First-principles data

Formula & Space group & Theory & Result \\
\hline
SSe$_2$Tl$_3$ & Immm, #71 & r2SCAN+rVV10 & electrons per atom (filled shells, Tl 6s) 1.6; band centre from the Fermi level (filled shells, Tl 6s) -5.38 eV; electrons per atom (filled shells, Tl 6p) 1.3; electrons per atom (filled shells, Se 4p) 4.4; band centre from the Fermi level (filled shells, Se 4p) -2.86 eV; electrons per atom (filled shells, S 3p) 4.5 \\
P$_2$PdSn$_4$ & P2/m, #10 & r2SCAN+rVV10 & electrons per atom (filled shells, P 3p) 3.7; band centre from the Fermi level (filled shells, P 3p) -3.96 eV \\
Zn5Ga8Al & I-4 & r2SCAN & electrons per atom (filled shells, Zn 3d) 10; band centre from the Fermi level (filled shells, Zn 3d) -7.83 eV; electrons per atom (filled shells, Ga 4s) 1.2; band centre from the Fermi level (filled shells, Ga 4s) -6.33 eV; electrons per atom (filled shells, Ga 4p) 2.4; band centre from the Fermi level (filled shells, Ga 4p) -3.93 eV \\
Y9Mg5Ni4 & P4/mmm & r2SCAN & electrons per atom (filled shells, Y 4d) 2.3; band centre from the Fermi level (filled shells, Y 4d) -1.57 eV; electrons per atom (filled shells, Ni 3d) 8.9; band centre from the Fermi level (filled shells, Ni 3d) -1.89 eV \\
O$_9$Pb$_2$V$_3$ & Cc, #9 & r2SCAN+U & electrons per atom (filled shells, O 2p) 4.8; band centre from the valence band top (filled shells, O 2p) -3.46 eV \\
CoCu$_3$F$_{12}$K$_2$ & P-1, #2 & r2SCAN+U & electrons per atom (filled shells, K 3p) 6.0; band centre from the valence band top (filled shells, K 3p) -10.57 eV; electrons per atom (filled shells, Cu 3d) 8.9; band centre from the valence band top (filled shells, Cu 3d) -3.76 eV; electrons per atom (filled shells, Co 3d) 6.6; band centre from the valence band top (filled shells, Co 3d) -5.09 eV \\
CdGe$_2$O$_5$ & P-1, #2 & r2SCAN & electrons per atom (filled shells, Cd 4d) 9.9; band centre from the valence band top (filled shells, Cd 4d) -6.32 eV; electrons per atom (filled shells, Ge 4s) 0.6; band centre from the valence band top (filled shells, Ge 4s) -7.81 eV; electrons per atom (filled shells, Ge 4p) 1.0; band centre from the valence band top (filled shells, Ge 4p) -4.71 eV \\
Li$_3$TaO$_4$ (trilithium tantalate) & P2/c, #13 & r2SCAN & electrons per atom (filled shells, Ta 5d) 2.4; band centre from the valence band top (filled shells, Ta 5d) -3.33 eV; electrons per atom (filled shells, O 2p) 5.1; band centre from the valence band top (filled shells, O 2p) -1.81 eV \\